Calculated properties

When a defect pair of C incorporated on the O sublattice and Ta incorporated on the Hf sublattice in monoclinic HfO₂ (space group P2₁/c, monoclinic) (charge 0, spin 1/2, on the O site with 4 Hf at a mean 2.20 Å, about C1 symmetry, nucleus: Ta with 6 O at 1.96 to 2.26 Å and 1 C at 2.03 Å, part of the defect, 2.03 Å from the atom with the most spin) is calculated with HSE06 (remark: transition-metal guests' couplings missed their lab check; this charge is never the stable one; the PAW potential made test molecules' isotropic parts too large; the isotropic part lacks core polarization; in a test radical the isotropic part was over 25% off the all-electron value), the ¹⁸¹Ta hyperfine matrix eigenvalue with the smallest absolute value is -58.5 MHz, the principal ¹⁸¹Ta HFCC (second largest in magnitude) is -67.9 MHz and the ¹⁸¹Ta hyperfine tensor principal value of largest magnitude is -72.2 MHz.